Simulation summary

Within r²SCAN, Cs2LiGaF6 in P-3m1 is found to have a wavenumber of the highest-lying longitudinal polar phonon of 573 cm⁻¹. Within r²SCAN, Na6ZnS4 in P63mc (remark: signs depend on the cell's orientation) is found to have a second harmonic generation (SHG) coefficient d33 of 5.05 pm/V and a second harmonic generation (SHG) coefficient d31 of -1.10 pm/V. SrCaSn in Pnma was studied in r²SCAN with spin–orbit coupling (remark: The undoped crystal's own electrons and holes change the coefficient by 10 μV/K or more up to 10¹⁸ per cm³ at 600 K and up to 10¹⁹ at 900 K, and the second set's often at heavier doping and lower temperature too. Those values, of which some even have their sign reversed, hang on the gap, and on giving electrons and holes the same relaxation time. r2SCAN usually makes a gap too narrow. HSE06 gives these bands a gap of 0.64 eV), where its intrinsic electrical conductivity in the a direction divided by the relaxation time at room temperature equals 3.6e-05 ×10¹⁸ per Ω m s, its intrinsic electrical conductivity in the a direction divided by the relaxation time at 600 K equals 0.020 ×10¹⁸ per Ω m s, its intrinsic electrical conductivity in the a direction divided by the relaxation time at 900 K equals 0.22 ×10¹⁸ per Ω m s, its σb/τ (undoped, 300 K) equals 6.4e-05 ×10¹⁸ per Ω m s, its σb/τ (undoped, 600 K) equals 0.040 ×10¹⁸ per Ω m s and its σb/τ (undoped, 900 K) equals 0.43 ×10¹⁸ per Ω m s. Zn2SiO4 phase II was studied in r²SCAN (remark: signs depend on the cell's orientation), where its piezoelectric coefficient e14 equals -0.06 C/m² and its piezoelectric coefficient e36 equals 0.62 C/m². Within r²SCAN with spin–orbit coupling, electron transport in Sr3Al3Ge2SbO14 in P321 is found to have a Seebeck coefficient at 600 K and a carrier concentration of 1e+18 cm⁻³ of -478 uV/K, a Seebeck coefficient at 600 K and a carrier concentration of 1e+19 cm⁻³ of -283 uV/K and a Seebeck coefficient at 600 K and a carrier concentration of 1e+20 cm⁻³ of -114 uV/K. Rh2(SeO3)3 in P63/m (at 300 K) was studied in r²SCAN, where its phonon thermal conductivity along the a axis equals 4.2 W/mK, its lattice thermal conductivity κl in the b direction equals 4.2 W/mK and its LTC along the c-axis equals 12 W/mK. Within HSE06 with spin–orbit coupling, holes in Pb6S5 in C2/m is found to have a Seebeck coefficient at 900 K and a carrier concentration of 1e+18 cm⁻³ of -8 uV/K, a Seebeck coefficient at 900 K and a carrier concentration of 1e+19 cm⁻³ of -7 uV/K, a Seebeck coefficient at 900 K and a carrier concentration of 1e+20 cm⁻³ of 6 uV/K and a Seebeck coefficient at 900 K and a carrier concentration of 1e+21 cm⁻³ of 51 uV/K. shandite-type Ni3Sn2S2 in R-3m was studied in PBEsol with spin–orbit coupling, where its superconducting transition temperature for μ* = 0.10 equals 0.50 K and its superconducting transition temperature for μ* = 0.16 equals 0.00 K.